Calculated properties

According to mBEEF, the (11-20) facet of NiPtBi2 intermetallic (P-3m1, No. 164) (10.7-Å-thick slab) (remark: doubtful: it includes the strain energy of another functional's geometry) has a surface energy of 0.7 J/m². At the PBEsol level, a Bi substitutional on Mo (BiMo) (11-fold site) in MoAl4 intermetallic (Cm, No. 8) (1 of 6 replaced) shows a density of states within about 0.4 eV of the Fermi level of 0.326 states/eV per atom. At the LDA level, YRuRhSn intermetallic (F-43m, No. 216) (remark: doubtful: it includes the strain energy of another functional's geometry) shows a formation energy of -0.6 eV per atom. At the HSE06 level, a neutral Cd-site vacancy (VCd) (next to 2 Se and 2 Te) in HgCd2SeTe2 (Cm, No. 8) (supercell size: 36 atoms) shows a calculated widest gap near the Fermi level of 0.996 eV and a calculated gap between filled and empty levels of 0.000 eV. According to r²SCAN, Mg5IrPd4 intermetallic (P4/mmm, No. 123) has a lattice constant a of 3.173 Å and a lattice constant c of 15.36 Å. At the r²SCAN level, neutral La on the Mg site (LaMg) in BaMg2LaCo intermetallic (P4/mmm, No. 123) (supercell size: 30 atoms) shows a density of states within about 0.4 eV of the Fermi level of 0.692 states/eV per atom. According to MS-B86bl, a (100) slab of NiCaCN (film thickness ~9 Å, plane indexed on the ordered lattice) has a density of states within about 0.2 eV of the Fermi level of 0.439 states/eV per atom. According to HISS+SOC, the (110) surface of Pb3S2I2 (C2/m) (12.3 Å film) has an electron affinity of 3.8 eV. At the HSE06 level, a neutral Ir-site vacancy (VIr) (next to 10 Ir and 2 Mo) in MoIr7 intermetallic (Fm-3m, No. 225) (32-atom cell, Ir-rich growth conditions) (remark: doubtful: it includes the strain energy of another functional's geometry) shows a formation energy of 2.9 eV. According to HSE06, the (101) facet of Mg4HfAg5 intermetallic (P4/mmm, No. 123) (9.4-Å-thick slab) (remark: doubtful: it includes the strain energy of another functional's geometry) has a surface energy of 1.2 J/m². According to LDA (VWN), Mg3Zn2In intermetallic (P4/mmm, No. 123) has a density of states within about 0.2 eV of the Fermi level of 0.339 states/eV per atom. According to r²SCAN, AlGa4N2As3(11-20) (R3m, No. 160) (7.3-Å-thick slab) has an electron affinity of 3.9 eV.